Simulation summary

At the r2SCAN+rVV10 level, orthorhombic ZnGeN₂ (Pna2₁, no. 33) shows a minimum matching area on Si(001) within 2% lattice mismatch of 89 Å² and an epitaxial strain on Si(001) (best simple match) of 4.4 %.